second transition state in the aqueous cleavage of the Si-O bond of Si(CH2SiH3)(OH)2-OSiH3 (a cluster model of a low-k film or a silane's monolayer) by HF, 3 further explicit waters, etchant at 1 mol/L, associative path; at this point: H transfer | ωB97M-V/SMD//B3LYP-D4 | WBI(Si–O_leaving) 0.41 | IAO partial charge of the central Si 1.82 e | leaving O atom charge (IAO) -0.92 e
Bi-doped SiGe (F-43m, 3.7×10²⁰ cm⁻³, 1.56% of Ge sites substituted), ordered alloy supercell, periodic charge-neutral doping, pristine r2SCAN lattice constants, SOC not included | TASK on r²SCAN geometries (remark: the same calculation in HSE06 missed its lab check) | optical mass m_opt of the unperturbed host bands filled to the same electron concentration 0.323 m0 | unscreened plasmon energy of the undoped host at matched electron density in the rigid-band approximation (RBA) 1.25 eV
alpha-Al2O3, As_Al, charge state q = 0 | PBEsol (partly with r²SCAN force constants) + T-matrix (remark: not checked against measurements) | resonant frequency of phonon–defect scattering 4.8 THz
the aqueous cleavage of the Al-O bond of Al(OH)2(H2O)-OSi(OH)3 (a cluster model of a silicate of Al) by HF with H3O⁺, 3 further explicit waters, etchant at 1 mol/L, its parts already together, a path on which the metal first binds the new group | r²SCAN-D4/SMD//B3LYP-D4 (remark: this method missed its lab check; includes the metal's uptake of water; the metal may hold too few waters; forms with a further bridge, which can be much lower, were left out) | ΔG(separated reactants → reactant complex) at 25 °C -43.4 kJ mol⁻¹ | ΔG_TS1 referenced to the separate reactants (Al–F bond making and H transfer, T = 25 °C) -11.9 kJ mol⁻¹ | G(first intermediate) − G(separated reactants) at 25 °C (intermediate with the bond intact and a new non-water group on the metal) -95.9 kJ mol⁻¹ | Gibbs energy ΔG at 25 °C of transition state 2 (2 hydrogen transfers) referenced to infinitely separated reactants -66.0 kJ mol⁻¹ | Gibbs free energy of the second intermediate (bond intact, new non-water ligand on the metal) relative to the separated reactants at 25 °C -67.7 kJ mol⁻¹ | relative Gibbs energy of TS3 (Al-O scission, 25 °C, separated reactants = 0) -26.5 kJ mol⁻¹
otherwise H-terminated GaN(0001) with one Mg atom substituted at the nearest equivalent top-layer site not bonded to the reaction site, reaction NH3(g) + CH3* → NH2* + CH4(g) (exchange with a surface group; the molecule's H atom bonds to the surface group's C atom, and the rest of the molecule stays on the surface) at a surface Ga atom, θ_H = 0.75 ML, neighbouring Ga site occupied by H, cell area 1.05 nm² | rev-vdW-DF2//r²SCAN+rVV10 (remark: not checked against measurements; other bonds change too; the surface rearranged as it relaxed) | ΔE‡ (from the start of the path) 1.40 eV | TS energy vs. separated reactants -0.12 eV | reverse barrier from the adsorbed products 0.53 eV
Si(100)-(2×1):Cl with one Cl on each dimer atom, etch step (*Ge)(*Si)SiCl2 + Cl(g) → (*Si)SiCl3 + *Ge• (Cl• breaking the Si-Ge back bond, from the Si side; once the site has reacted with 1 Cl2; Ge in place of one of the site's Si neighbours), 1.18 nm² slab cell | RPBE//r²SCAN+rVV10 (remark: r2SCAN+rVV10 missed its lab check on barriers; includes the strain of a crowded layer; semilocal DFT tends to lower or remove radicals' barriers) | intrinsic barrier from the adsorbed state 0.31 eV | reverse activation energy 1.95 eV
clean (110) surface of tungsten, bis(ethylcyclopentadienyl)ruthenium adsorbed on a full inhibitor layer of bis(dimethylamino)dimethylsilane (bound by SiMe2(NMe2)2 → SiC4H12N* + C2H6N*; 1.3 per nm²), less one molecule per cell,, in-plane cell area 1.48 nm² | r²SCAN+rVV10 | shortest distance from the molecule's C to the surface's W 2.19 Å | shortest distance from the molecule's Ru to the surface's W 2.44 Å | precursor Ru height above the top non-hydrogen atom of the undisturbed layer -1.7 Å | net Bader charge on the adsorbed molecule -2.25 e
O-vacancy defect in a-In-Ga-Zn-O of metal composition In:Ga:Zn = 1:3:2 (atomic), realization no. 8 of the 168-atom cell | HSE06 (relaxed in HSE06) (remark: a learned potential made the glass; not checked against measurements; the RPA puts such levels lower in energy) | (+2/0) charge transition level below the conduction band minimum, between the most stable site of each charge state -0.04 eV
1T-IrTe2, r2SCAN-relaxed structure | r2SCAN (remark: without dispersion, so weakly bound layers or chains may lie too far apart) | ballistic conductance per unit area across the (0001) plane 0.430 ×10¹⁵ S/m² | ballistic conductance per unit area across the (10-10) plane 0.602 ×10¹⁵ S/m² | ballistic conductance per unit area across the (11-20) plane 0.598 ×10¹⁵ S/m² | ballistic conductance per unit area across the (10-11) plane 0.556 ×10¹⁵ S/m²
(Al, Sb) co-doped TiO2 in the α-PbO2 structure (4 Al and 4 Sb on Ti sites per 8 f.u.), space group P2/c, lowest-energy configuration sampled, fully relaxed at zero pressure | r²SCAN+rVV10 (remark: not checked against measurements; the α-PbO2-type cell's phonons weren't tested) | average Al bond length 1.904 Å | effective CN of Al atoms 6 | average Sb bond length 1.986 Å | effective CN of Sb atoms 5.9
a-In–Ga–Zn–O with cation ratio In:Ga:Zn = 2:1:1, O atom (bonded to 1 In, 1 Ga and 1 Zn at 1.94 to 2.06 Å), melt-quench model no. 1, without defects | HSE06 on r²SCAN geometries (remark: such values missed their lab check; a learned potential made the glass) | NQCC C_Q for ¹⁷O 4.78 MHz
amorphous Si2N2O with 1.7 NH2, 3.4 OH and 3.4 NH per nm², reaction SiCl4 → SiCl3* + Cl*, 1.18 nm² cell | HSE06-D3(BJ)//r²SCAN+rVV10 (remark: r2SCAN+rVV10 missed its lab check on barriers; its edge-sharing tetrahedra may be unusually reactive; one patch of a glass that a learned potential made; the slab has a lower form) | transition-state energy relative to the adsorbed state 0.67 eV | apparent activation energy relative to the separated reactants 0.11 eV